DFT results

Crystal  Space group  System  measured  Theory  Remark  Effective mass of electrons [m_0]
Si5GeN8  Pm  -0.75% uniaxial strain along [100]  -  GFN1-xTB (tight binding)  -  0.70
YF3 (yttrium fluoride)  Pnma, No. 62  -  -  DFT-PBE  -  1.18
rock-salt CaTe  Fm-3m  -  -  revPBE  -  0.38
Hf3Si3N8  P-6, No. 174  -  -  DFT (LDA)  -  0.46
cadmoselite (cadmium selenide)  -  -  electron mass = 0.13 m_e (mean value)  PW91  -  0.05
YScAlN3  P3m1  -  -  DFT-PBE  -  0.29
YSc2Al3N6  C2/m, No. 12  -  -  DFT-PBE  -  0.25
scheelite hafnium germanate  -  at 10 GPa  -  DFT (r2SCAN)  -  0.81
Pb2HfZrO6  P4mm  +2% biaxial strain in the (100) plane  -  mBJ  -  0.39
LuNbO4  P-4m2  at 12 GPa  -  mBJ  doubtful  0.89
CuBiBr4  Cmmm, No. 65  -  -  rVV10+U  -  0.34
Cd2ZnS2Se  P3m1, No. 156  -  -  DFT-PBEsol  -  0.10